zincblende gallium monoarsenide (F-43m), Ga(As)–C(As) complex, charge state +1; r2SCAN meta-GGA (remark: such values missed their lab check, which had only other elements; the ground state's spin is unsure; one k-point can split like atoms by about 0.3 eV); Ga 2p XPS binding energy shift from the pristine host (initial-state approximation, one atom 1.1 Å away from the defect center): 0.08 eV; Ga 2p XPS binding energy shift from the pristine host (initial-state approximation, one atom 2.0 Å away from the defect center): 0.40 eV; Ga 2p binding-energy shift from the defect-free crystal in the initial-state approximation (average of 2 atoms 2.9 Å from the defect center): 0.06 eV; Ga 2p binding-energy shift from the defect-free crystal in the initial-state approximation (average of 2 atoms 3.3 Å from the defect center): 0.42 eV; Ga 2p XPS binding energy shift from the pristine host (initial-state approximation, one atom 3.8 Å away from the defect center): -0.04 eV; Ga 2p XPS binding energy shift from the pristine host (initial-state approximation, one atom 4.3 Å away from the defect center): -0.28 eV
wurtzite gallium mononitride (P6_3mc), V(N)–Li(Ga) complex, charge state -1; r2SCAN meta-GGA (remark: such values missed their lab check, which had only other elements); Ga 2p XPS binding energy shift from the pristine host (initial-state approximation, one atom 2.4 Å away from the defect center): 0.21 eV; Ga 2p binding-energy shift from the defect-free crystal in the initial-state approximation (average of 2 atoms 2.5 Å from the defect center): 0.21 eV; Ga 2p binding-energy shift from the defect-free crystal in the initial-state approximation (average of 5 atoms 3.3 Å from the defect center): -0.62 eV; Ga 2p binding-energy shift from the defect-free crystal in the initial-state approximation (average of 3 atoms 3.9 Å from the defect center): -0.60 eV